DFT (r2SCAN) predicts that Ti$_{7}$C$_{2}$N$_{5}$ (C2/m, monoclinic) (C2/m ordering, 48% unlike pairs) (remark: doubtful: it includes the strain energy of another functional's geometry) has an energy difference ΔE with respect to the C2/m arrangement having 52% dissimilar-atom pairs of 3.389 meV per atom.
LDA (VWN) predicts that Hf$_{2}$Ti$_{5}$N$_{7}$ (C2/m, monoclinic) (C2/m ordering, 48% unlike pairs) (remark: doubtful: it includes the strain energy of another functional's geometry) has an energy difference ΔE with respect to the C2/m arrangement having 52% dissimilar-atom pairs of -1.274 meV per atom.